Computed values

Within PBE, hexagonal Au2AgIn [P-6m2, #187] is found to have a formation energy from the elements of -0.01 eV atom⁻¹. γ-InSe (at p = 3 GPa) was studied in PBEsol+D3, where its atomic volume equals 25.8 Å^3/atom.